When gaseous Pt(MeCp)HMe2 (name: hydridodimethyl(methylcyclopentadienyl)platinum) is calculated with PBE0-D3(BJ)//ωB97X-D3(BJ) (remark: not checked against measurements), the vertical ionization potential is 7.92 eV, the adiabatic ionization energy (rearranged cation) is 6.99 eV, the AEA (anion rearranges) is 0.19 eV and the vertical detachment energy of the isomerized anion is 2.02 eV. We ran PBE0-D3(BJ)//ωB97X-D3(BJ) on gaseous SbH(iPr)2 (name: hydridodiisopropylantimony) (remark: not checked against measurements) and found that its vertical ionization potential is 8.11 eV and its ionization energy (adiabatic) is 7.65 eV. When gaseous Mg(iPr)2 (name: diisopropylmagnesium) is calculated with CCSD(T)//ωB97X-D3(BJ) (remark: not checked against measurements), the vertical ionization potential is 7.62 eV, the ionization energy (adiabatic) is 7.17 eV, the adiabatic electron affinity (EA_a) is 0.29 eV and the vertical detachment energy of the anion is 0.72 eV. We ran r²SCAN-D4//ωB97X-D3(BJ) on gaseous NbHEt4 (name: tetraethylhydridoniobium) (remark: not checked against measurements) and found that its vertical ionization potential is 7.96 eV, its adiabatic ionization energy (rearranged cation) is 5.76 eV, its vertical electron affinity is 0.11 eV, its adiabatic electron affinity (EA_a) is 0.78 eV and its vertical detachment energy of the anion is 1.11 eV. When gaseous WCl5(OtBu) (name: (tert-butoxo)pentachlorotungsten) is calculated with ωB97M-V//ωB97X-D3(BJ) (remark: not checked against measurements), the vertical ionization potential is 10.48 eV. We ran CCSD(T)//ωB97X-D3(BJ) on gaseous Co(allyl)(CO)2 (name: (allyl)dicarbonylcobalt) (remark: not checked against measurements; a large triples correction) and found that its vertical ionization potential is 7.38 eV. When gaseous CoCp(CO)(NCMe) (name: (acetonitrile)(carbonyl)(cyclopentadienyl)cobalt) is calculated with PBE0-D3(BJ)//ωB97X-D3(BJ) (remark: not checked against measurements; the double hybrid and the other functionals disagree; a ground state's spin is unsure), the vertical ionization potential is 5.78 eV and the ionization energy (adiabatic) is 5.63 eV.